compound, symmetry, case, lab value, method, remark, result
Nb5HfN6, C2/m, +1.5% uniaxial strain parallel to [100], -, PBE, -, maximum first-shell bond length around hafnium 2.237 Å; ⟨ε⊥⟩ -0.506 %
AlPt2Ti2P, R3m, -, -, r²SCAN, -, formation enthalpy -1.01 eV atom⁻¹
YLiSeTe, P3m1, -, -, LAK, -, me* 0.59 m_e
monoclinic ZrO2, P21/c, +1.5% uniaxial strain along [010], -, PBEsol, -, strain-induced change in total energy 2.018 meV/atom; uniaxial tensile stress (negative in compression) 3.798 GPa
Sn2ZnNi, P-3m1, "-1.5% biaxial strain in (11-20), no Poisson relaxation", -, PBEsol, -, mean nearest-neighbour distance 2.524 Å; minimum first-shell distance around Zn 2.452 Å; maximum first-shell bond length around zinc 2.776 Å
Zr4C3N, Pm-3m, -, -, PET-OMat-S (machine-learned potential), -, mean atomic volume 12.8 A^3/atom
L12 Ag3Au, Pm-3m, at the lattice parameters of MgAg3, -, PBE, -, frequency of the lowest Γ-point optical mode (negative values denote imaginary frequencies) 89.69 cm⁻¹
Sn5Ge6Si3, R3m, biaxially strained by -0.5% in the (0001) plane, -, PBEsol, -, strain-induced change in total energy 0.651 meV/atom; mean in-plane normal stress in the tension-positive convention -0.703 GPa
GeSi7, R3m, -1.5% biaxial strain in the (0001) plane, -, PBEsol, -, a-axis length 3.805 Å; lattice constant c 38.07 Å; density 2.810 g/cc; mean nearest-neighbour distance 2.341 Å; minimum first-shell distance around Ge 2.355 Å; maximum first-shell bond length around germanium 2.395 Å
L10 NiPt, P4/mmm, -, -, r²SCAN, -, frequency of the lowest Γ-point optical mode (negative values denote imaginary frequencies) 176.1 cm⁻¹
InGaAl2O6, P-3m1, -, -, HSE06@PBE, -, theoretical E_gap 4.35 eV
MgBaSe2, R-3m, -, -, PBE+D4, -, formation enthalpy -1.56 eV atom⁻¹
InGaP2, P3m1, +2% uniaxial strain along [11-20], "unstrained Ga0.5In0.5P (alloy, F-43m): band gap = 1.85 eV (direct)", PBEsol, -, theoretical E_gap 0.51 eV
ordered AlAs0.2Sb0.8, R3m, -, -, WC, -, theoretical E_gap 0.44 eV
SrHfSb2Te2, P4mm, "-2.25% biaxial strain in the (100) plane, other dimensions held", -, PET-OMAD-S+D3(BJ) (machine-learned potential), -, strain-induced change in total energy 11.29 meV/atom; mean in-plane normal stress in the tension-positive convention -3.285 GPa
AgNaCl2, P-3m1, -, -, PBE, -, me* 0.40 m_e
TiMoTa2Si4, Pmm2, -, -, LAK, -, average DOS within approximately ±0.2 eV of the Fermi level 0.393 states/eV per atom
Al5Co4NbTi2, Pm, "-2.25% biaxial strain in (100), no Poisson relaxation", -, r²SCAN, -, average DOS within approximately ±0.4 eV of the Fermi level 0.685 states/eV per atom
Si2CGe, P-4m2, biaxially strained by +2% in the (001) plane, -, PBE+D3(BJ), -, frequency of the lowest Γ-point optical mode (negative values denote imaginary frequencies) 148.1 cm⁻¹
TiSrN2, P-6m2, -, -, PBE, -, formation enthalpy -0.37 eV atom⁻¹
Mo3TaC4, Pm-3m, at the lattice parameters of TaV3C4, -, PBEsol, -, mean nearest-neighbour distance 2.111 Å; average distance from the Mo site to its 6 nearest neighbors 2.111 Å
Rb3Ge3Br2ClI6, Cm, "+1.5% biaxial strain in (001), no Poisson relaxation", -, HSE06@PBE, -, theoretical minimum direct energy gap 1.060 eV
WMoS6, -, sheet, -, HSEsol, doubtful: this k-mesh is coarse for a metal, work function 5.70 eV
NbSiC2, P3m1, biaxially strained by +1.2% in the (11-20) plane, -, PBE, -, a-axis length 3.242 Å; lattice constant c 11.15 Å; density 4.792 g/cc; mean nearest-neighbour distance 1.983 Å; minimum first-shell distance around Nb 2.039 Å; maximum first-shell bond length around niobium 2.212 Å
SnF2, Fm-3m, -, -, r²SCAN, doubtful: it includes the strain energy of another functional's geometry, relative total energy (P41212 phase taken as zero) 114.2 meV/atom
ordered Hf0.5Ti0.5O2, P21/m, at the lattice parameters of HfZrO4, -, PBE, -, mean nearest-neighbour distance 1.962 Å; average distance from the Ti site to its 4 nearest neighbors 1.959 Å
MgZnSe2, P3m1, -, -, r²SCAN, -, mean atomic volume 24.5 A^3/atom
MoWNb2S8, Cm, biaxially strained by -3.6% in the (100) plane, -, LDA, -, theoretical E_gap 0.00 eV
ordered WS0.25Se1.75, Pm, -, -, HSE06@PBE, "doubtful: the k-points may have missed a band edge, or a crossing of bands", theoretical E_gap 1.27 eV
Nb2HfGeO8, Cm, -, -, PBE, -, mean atomic volume 14.3 A^3/atom
cubic TiPbO3, Pm-3m, -, -, mBJ, -, theoretical minimum direct energy gap 2.184 eV
Ni4Pt2RuCo, Pmmm, -, -, SevenNet-l3i5 (machine-learned potential), -, formation enthalpy -0.02 eV atom⁻¹